Calculated properties

| Formula | Space group | measured | Method | Remark | Result |
|---|---|---|---|---|---|
| Sc3Rh2In3 | P-62m | - | r²SCAN | - | bulk elastic modulus 100 GPa |
| RbDy2Ag3Te5 (rubidium dysprosium silver telluride) | Cmcm | - | HSE06 | 4f levels left out | calculated direct band gap 1.71 eV; calculated Eg^SOC 1.38 eV; calculated minimum direct band gap with spin-orbit coupling 1.53 eV |
| InSnSe2 (indium tin selenide) | I4mm | - | r²SCAN+rVV10 | - | In–Se nearest-neighbor distance 2.79 Å; Sn–Se nearest-neighbor distance 2.81 Å |
| CaAg2NpS4 (calcium silver neptunium sulfide) | I-4m2 | - | r²SCAN | - | Np local moment 2.97 μ_B |
| Sr2AgSn8 intermetallic | P4/mmm | - | r²SCAN | - | N(EF) with SOC 0.47 per eV per atom |
| HoAgSn intermetallic | P63mc | - | r²SCAN | - | ΔEf -0.65 eV atom⁻¹ |
| AcScUO6 (actinium scandium uranium oxide) | P-31c | - | r²SCAN shifted to the HSE06 gap | - | ordinary-ray index of refraction at a wavelength of 589 nm 2.06; index of refraction along c at a wavelength of 589 nm 1.95 |
| SrMo4O12 (strontium molybdenum oxide) | Im-3m | - | r²SCAN+U | - | interband ε2 at 0.5 eV 3.9; interband ε2 at 0.75 eV 0.99; interband ε2 at 1 eV 0.36; interband ε2 at 1.25 eV 0.16; interband ε2 at 1.5 eV 0.08; interband ε2 at 2 eV 0.04 |
| KLa2NbO6 | C2/m | - | r²SCAN | - | elastic constant C44 43.5 GPa; elastic constant C55 38.6 GPa; elastic constant C66 35.5 GPa; elastic constant C15 3.1 GPa; elastic constant C25 -4.3 GPa; elastic constant C35 3.2 GPa |
| ScCo2GaC | Cmcm | - | HSE06 | - | calculated Eg 0.00 eV |
| Ni(IO3)2 | P21 | Ni(IO3)2 (phase not stated): density = 5.07 g/cm³ (298 K), formation enthalpy = -116.9 kcal/mol (298 K) | r²SCAN | - | energy above hull (E_hull) 0.0 meV atom⁻¹; cohesive energy (E_coh) 3.22 eV atom⁻¹; mass density 5.19 g/cc; formation energy with SOC -0.512 eV atom⁻¹ |
| Hf2Co3Ni intermetallic | R-3m | - | r²SCAN | - | shear modulus of elasticity 77.5 GPa; Young modulus 203 GPa; Poisson ratio (ν) 0.31; mass density 12 g/cc; bulk modulus 174 GPa; Ranganathan–Ostoja-Starzewski anisotropy index 0.25 |
| Nb2IrPd intermetallic | P4/mmm | - | r²SCAN | - | average volume per atom 15.9 A^3/atom |
| YBi4S7 | Cm | - | r²SCAN+rVV10 | - | ρλ product along the least favorable axis 832 ×10⁻¹⁶ Ω m² |
| Y3IrI3 (yttrium iridium iodide) | P21/m | - | r²SCAN+rVV10 | - | elastic constant C44 21.5 GPa; elastic constant C55 14.3 GPa; elastic constant C66 16.8 GPa; elastic constant C15 -5.6 GPa; elastic constant C25 -1.0 GPa; elastic constant C35 -4.9 GPa |
| ordered In0.25Al0.75N | Cm | - | r²SCAN | - | elastic constant C11 330 GPa; elastic constant C12 107 GPa; elastic constant C13 125 GPa; elastic constant C22 341 GPa; elastic constant C23 119 GPa; elastic constant C33 325 GPa |